| Formula | Symmetry | Functional | Density of states within about 0.4 eV of the Fermi energy [states/eV per atom] |
|---|---|---|---|
| MgCdHf2Pt3 | Pm | rev-vdW-DF2 | 0.427 |
| Ir2Mg3RhSn3 | No. 189 | PBEsol | 0.434 |